Calculated properties

At the r2SCAN molecular dynamics level, a knocked-on phosphorus atom in cubic gallium phosphide in F-43m, No. 216 (primary knock-on atom with 4 bonds to Ga, initial velocity along [0.75 0.4 1], 54° from head-on with a bonded neighbor, aimed 1.3 Å wide of the P atom 3.6 Å ahead, 144-atom system at 0 K) shows a peak kinetic energy of any non-PKA atom (6.91 eV recoil) of 1.3 eV, a peak kinetic energy of any non-PKA atom (8.29 eV recoil) of 1.1 eV, a peak kinetic energy of any non-PKA atom (9.95 eV recoil) of 1.6 eV, a peak kinetic energy of any non-PKA atom (11.9 eV recoil) of 1.0 eV, a peak kinetic energy of any non-PKA atom (13.1 eV recoil) of 2.1 eV and a peak kinetic energy of any non-PKA atom (14.3 eV recoil) of 1.2 eV.